{"formula": "AgCuS (silver copper sulfide)", "sg": "Fddd", "xc": "r²SCAN", "field gradient Vzz (Ag) [×10²¹ V/m²]": -3.24, "field gradient's asymmetry (Ag)": 0.40, "field gradient Vzz (Cu) [×10²¹ V/m²]": -8.52, "field gradient's asymmetry (Cu)": 0.15, "quadrupole coupling size (Cu) [MHz]": 45.3, "highest NQR line (Cu) [MHz]": 22.8}
{"formula": "B1 ytterbium arsenide", "xc": "r²SCAN", "electrons per atom (filled shells, Yb 5d)": 1.9, "electrons per atom (filled shells, Yb 4f)": 13.4, "band centre from the Fermi level (filled shells, Yb 4f) [eV]": -0.86, "electrons per atom (filled shells, As 4s)": 1.4, "band centre from the Fermi level (filled shells, As 4s) [eV]": -9.76, "electrons per atom (filled shells, As 4p)": 3.7}